At the r2SCAN with HSE06 band edges level, B_{O} in cubic Sc2O3 in Ia-3 (remark: the host's gap may be too narrow) shows a (0/-) acceptor level above the valence band of 4.16 eV, a (0/-) acceptor level below the conduction band of 1.53 eV, a (-/3-) transition level above the valence band of 5.11 eV and a (-/3-) transition level below the conduction band of 0.58 eV.
According to scalar-relativistic MP2, an isolated pair of neutral B and Ca atoms (lowest electronic state found, relative to the separate atoms) (remark: not checked against measurements) has an interaction potential at an internuclear distance of 0.1 Å of 7534.5 eV, an interaction potential at an internuclear distance of 0.125 Å of 5308.2 eV, an interaction potential at an internuclear distance of 0.15 Å of 3938.5 eV, an interaction potential at an internuclear distance of 0.2 Å of 2375.7 eV, an interaction potential at an internuclear distance of 0.25 Å of 1524.0 eV and an interaction potential at an internuclear distance of 0.3 Å of 1016.9 eV.
According to HSE06 ΔSCF on r2SCAN geometries, Ge_{i} in Ge (at the measured lattice, charge +2, atom: Ge with 10 Ge at 2.60 to 2.91 Å, part of the defect) (remark: such values missed their lab check; one k-point can split like atoms by about 0.3 eV) has a Ge 2p BE shift vs. pristine crystal of 1.43 eV.
According to r2SCAN meta-GGA, Ta_{Ir} in Ir in Fm-3m has a ΔV_rel, 216-site supercell of 3.0 Å³, a minimum interatomic distance between the defect atom and Ir of 2.72 Å and a QTAIM charge of the Ta defect atom of 1.77 e.